Calculated properties

ordered monolayer of NbOI$_{2}$-type TaOClBr with alternating Cl and Br bridges whose metals pair up across Cl, in a form with the metals paired across the other halogen, from a polar start, on its own relaxed lattice | LDA (remark: not checked against measurements; it has no polar well) | energy relative to the polar phase: 19.48 meV per 8-atom cell
2D NbOI$_{2}$ (monolayer, NbOI$_{2}$ prototype), at -2% strain along the halogen-bridged axis with the other axis held, in a form with no polar shift, on the polar form's lattice | LDA (remark: not checked against measurements; it has no polar well) | energy relative to the polar phase: 0.0 meV per 8-atom cell
an NbOI2-type monolayer of TiOF2, in a form with the cell's two metals shifted opposite ways, on the polar form's lattice | LDA (remark: not checked against measurements; the polar form is unstable) | energy relative to the polar phase: -30.18 meV per 8-atom cell
ordered monolayer of NbOI$_{2}$-type NbOFCl with alternating Cl and F bridges whose metals pair up across Cl, in a form with the metals paired across the other halogen, from a polar start, on its own relaxed lattice | r²SCAN (remark: not checked against measurements) | energy relative to the polar phase: 610.39 meV per 8-atom cell
single layer of NbOI$_{2}$-type NbOBr$_{2}$, at +2% strain along the halogen-bridged axis with the other axis held, in a form with no polar shift, on the polar form's lattice | r²SCAN (remark: not checked against measurements) | energy relative to the polar phase: 45.88 meV per 8-atom cell